{"compound": "C-B-Si glass (35 at.% B and 21 at.% Si, balance C, 2.629 g/cc)", "method": "r²SCAN with HSE06's shift", "remark": "a learned potential made the glass; this method failed a lab check: refractive index", "refractive index at 633 nm": 2.982}
{"compound": "Zn0.28In0.25Sn0.25Hf0.22O1.59 glass", "method": "r²SCAN with HSE06's shift", "remark": "a learned potential made the glass", "refractive index at 633 nm": 2.055}
{"compound": "InSnGaOx glass (In:Sn:Ga = 55:28:17)", "method": "r²SCAN with HSE06's shift", "remark": "a learned potential made the glass", "refractive index at 633 nm": 2.103}
{"compound": "amorphous Sn61Ga22Zn17 oxide", "method": "r²SCAN with HSE06's shift", "remark": "a learned potential made the glass", "refractive index at 633 nm": 2.051}